Calculated properties

Formula; Symmetry; System; Functional; Remark; γ_surf [J m⁻²]; lab value
(010)-oriented HfO4Zr surface; P21/m, #11; 3.6 Å film; LAK; doubtful: it includes the strain energy of another functional's geometry; 1.10; -
(11-20)-oriented AgF2H surface; R-3m, #166; 9.3 Å film; DFT-r2SCAN; doubtful: it includes the strain energy of another functional's geometry; 0.26; -
(010)-oriented C54 Si2Ti surface; -; 6.1 Å film; PET-OMAD-S (machine-learned potential); -; 2.15; -
(11-20)-oriented BiSb3 surface; R3m, #160; 6.6 Å film; PBE+D3; doubtful: it includes the strain energy of another functional's geometry; 0.65; -
(11-20)-oriented Cu4NaSb2 surface; R-3m, #166; 10.7 Å film; PET-MAD-S 1.6 (machine-learned potential); -; 0.68; -
(001)-oriented GeO2 surface; C2/m, #12; 6.4 Å film; PET-MAD-S 1.6 (machine-learned potential); -; 0.41; -
(100)-oriented O4TiZr surface; C2/m, #12; 12.1 Å film; SevenNet-0 (machine-learned potential); -; 0.74; -
MgZnO2; R-3m; (10-10) surface, 5.3 Å film; DFT-PBE; -; 1.48; -
Ga2AlNP2; Cm; (010) surface, 5.5 Å film; DFT-PBE; -; 0.85; -
(110)-oriented RhSb3 surface; Im-3, #204; 9.8 Å film; DFT-r2SCAN; -; 1.02; -
(110)-oriented In surface; Im-3m, #229; 10.7 Å film; DFT (LDA); -; 0.45; In (I4/mmm): mean surface energy 0.63 J/m² (generally measured just below melting point)
(100)-oriented BiFeGaMn surface; Pmn21, #31; 8.2 Å film; MACE-MPA-0 (machine-learned potential); -; 0.83; -
(010)-oriented Cd3HgTe5Zn surface; Cm, #8; 4.5 Å film; PET-OMat-S (machine-learned potential); -; 0.14; -
Cd4S3Se; Cm; (010) surface, 10.6 Å film; PET-MAD-S 1.6+D3(BJ) (machine-learned potential); -; 0.51; -
CoPtGeSi; Pmn21; (100) surface, 5.2 Å film; PW91; doubtful: it includes the strain energy of another functional's geometry; 1.73; -
(010)-oriented N2TiW2Zr surface; Amm2, #38; 7.0 Å film; DFT-r2SCAN; doubtful: it includes the strain energy of another functional's geometry; 2.60; -